Computed values

BN (F-43m, cubic), interstitial Ru atom, growth conditions chosen to minimise the dopant's formation energy, Ru chemical potential 0 eV referenced to the element | r2SCAN with HSE06 band edges (remark: a lower state may be missing; not checked against measurements) | formation energy with Fermi level at valence band top (charge +1): 15.39 eV
hydrogen-passivated Si$_{0.5}$Ge$_{0.5}$(100)-(2×1) surface with a single H on every dimer atom, reaction Ge-H* + PH3 → Ge-PH2* + H2, in-plane cell area 1.22 nm² | r2SCAN+rVV10 (remark: one random arrangement of the alloy) | H-H distance at the transition state (a bond that the reaction forms): 0.95 Å | P-Ge distance at the transition state (a bond that the reaction forms): 2.78 Å | Ge-H distance at the transition state (a bond that the reaction breaks): 1.90 Å | P-H distance at the transition state (a bond that the reaction breaks): 1.72 Å | lower bound on the transition state's imaginary frequency: 1017 cm-1
the gas-phase reaction InF3 + H2S → InF2(SH) + HF | transition-state theory on ωB97M(2)//PBE0-D3(BJ) (remark: not checked against measurements; the saddle lies below the separated products; the reactants first form a complex; the barrier from the reactants' complex may be much higher) | log10 of the rate per molecule in s⁻¹ under 100 Pa of the co-reactant (400 °C): 6.7
CO* → C* + O* on the Si-terminated (10-12) surface of TaSi$_{2}$ | harmonic transition-state theory on optB88-vdW//rev-vdW-DF2 (remark: the same calculation in rev-vdW-DF2 missed its lab check on barriers) | log10 of the forward rate constant in s⁻¹ (200 °C): 1.4 | log10 of the forward rate constant in s⁻¹ (300 °C): 3.2 | log10 of the forward rate constant in s⁻¹ (400 °C): 4.5 | log10 of the reaction probability per collision from the gas (300 °C): -0.9
PtSi (Pnma, orthorhombic), (102) face, outer planes as cut: Si/Pt/Si2/Pt at depths of 0.0/0.1/0.4/0.7 Å, axes: 5.7 × 3.6 × 6.0 Å | RPBE//rev-vdW-DF2 (remark: not checked against measurements) | work function: 4.68 eV; vs lab value: PtSi (Pnma): work function 4.97 eV
amorphous InGaZnO4, O atom (bonded to 2 Ga and 1 Zn; 3.32 Å from the defect) at an O vacancy (charge +2; the missing O was bonded to 1 Ga and 2 Zn; nearest metals Zn at 2.3 Å, Zn at 3.0 Å, Ga at 3.4 Å, Zn at 3.5 Å and Ga at 3.6 Å) | HSE06 on r2SCAN geometries (remark: such values missed their lab check; a learned potential made the glass; includes a lasting rearrangement of the glass) | quadrupole coupling C_Q of ¹⁷O: 5.00 MHz
Zn/W co-substituted wurtzite GaN with cation-site fractions of 12.5% Zn and 4.17% W, no applied stress, one SQS realization with cell contents Ga$_{40}$Zn$_{6}$W$_{2}$N$_{48}$ | DFT (LDA) (remark: not checked against measurements) | electromechanical coupling kt²: 1.8 %
the reaction SiClF2* → SiClF* + F* on Mo/Si-terminated tetragonal MoSi2(110) | rev-vdW-DF2 (remark: not checked against measurements) | reaction energy (each species adsorbed separately): 0.76 eV
AlH(CH$_{3}$)$_{2}$Br* → AlH(CH$_{3}$)Br* + CH$_{3}$* on Al-terminated Al$_{3}$Ta(110) | rev-vdW-DF2 (remark: this method missed its lab check; the barrier may be too low, as DFT didn't follow the whole path) | activation barrier from the adsorbed reactant: 0.50 eV
an isolated pair of neutral F and Lu atoms, lowest electronic state found, relative to the separate atoms | scalar-relativistic LDA (remark: not checked against measurements) | interaction energy (0.5 Å apart): 922.5 eV | interaction energy (0.6 Å apart): 499.3 eV | interaction energy (0.7 Å apart): 274.7 eV | interaction energy (0.8 Å apart): 154.5 eV | interaction energy (0.9 Å apart): 88.77 eV | interaction energy (1 Å apart): 51.28 eV
gaseous VF, name: vanadium monofluoride | PBE0-D3(BJ)//ωB97X-D3(BJ) (remark: not checked against measurements) | vertical ionization energy: 7.56 eV | adiabatic ionization energy: 7.49 eV | vertical electron affinity: 0.74 eV | adiabatic electron affinity: 0.75 eV | anion vertical detachment energy: 0.79 eV
Cu$_{2}$O(100) with 5.6 bridging OH/nm² (model of native copper oxide), reaction O-H* + Ru(tmm)(CO)3 → O-Ru(CO)3(tmm·H)* (Ru(tmm)(CO)3 = tricarbonyl(trimethylenemethane)ruthenium) at a full inhibitor layer of bis(dimethylamino)dimethylsilane (bound by SiMe2(NMe2)2 + H* → SiC4H12N* + C2H7N; 1.4 per nm²), less one molecule per cell,, at a gas pressure of 10 Pa, in a 1.43 nm² simulation cell | transition-state theory on HSE06-D3(BJ)//r2SCAN+rVV10 (remark: not checked against measurements; the product can fall back, so it assumes a further step that takes 1 s; with estimated vibrations) | log10 of the net rate per site in s⁻¹, ignoring competing reactions (150 °C): -10.7 | log10 of the net rate per site in s⁻¹, ignoring competing reactions (250 °C): -11.3 | log10 of the net rate per site in s⁻¹, ignoring competing reactions (350 °C): -11.7
Cu(OH)⁻ formation by electron attachment to gas-phase CuCl(OH) with loss of a neutral chlorine atom | B2GP-PLYP-D3(BJ)//ωB97X-D3(BJ) (remark: not checked against measurements; the double hybrid and the other functionals disagree) | thermochemical threshold energy at 0 K: 1.41 eV
OH-terminated amorphous HfO$_{2}$ (6.7 OH nm⁻²), H2O adsorbed on a full inhibitor layer of pyrrole (bound by pyrrole + OH* → C4H4N* + H2O; 3.3 per nm²), in-plane cell area 1.19 nm² | transition-state theory on r2SCAN+rVV10 (remark: this method missed its lab check on layers' densities and losses; one patch of a glass that a learned potential made) | Arrhenius activation energy of molecular desorption (250 °C): 1.00 eV | log10 of the prefactor of molecular desorption in s⁻¹ (250 °C): 16.4 | log10 of the rate constant of molecular desorption in s⁻¹ (150 °C): 4.5 | log10 of the rate constant of molecular desorption in s⁻¹ (250 °C): 6.8 | log10 of the rate constant of molecular desorption in s⁻¹ (350 °C): 8.3 | log10 of the rate constant of molecular desorption in s⁻¹ (450 °C): 9.4
polar o-ZrO$_{2}$ co-doped with cation-site Ta (12.5%) and anion-site N (6.25%), zero external stress, one special quasi-random Zr$_{28}$Ta$_{4}$O$_{60}$N$_{4}$ cell, domain-wall-free switching with interchange of the spacer and polar layers | DFT (LDA) (remark: not checked against measurements) | energy of the reversed state relative to the start, with the dopants left in place: 36.4 meV per formula unit | spontaneous polarization (half the charge switched along c): 59.1 μC/cm²
AB-type thermal ALD of Rh on Rh(111) (A = [RhCl(CO)$_{2}$]2, B = Si$_{2}$H$_{6}$), doses: 10 Pa for 2 s then 100 Pa for 10 s, with 5 s purges | a mean-field microkinetic model on rev-vdW-DF2 (worse than guessing on published processes) (remark: this model missed its lab check; the model has no sink for the precursor's carbon, so any that stays limits growth; some by-products' volatility is assumed; by-products leave only because the model's crowding weakens their binding; self-limited growth, with solid RhSi favoured) | net Rh growth per cycle (100 °C): 0.42 atoms/nm²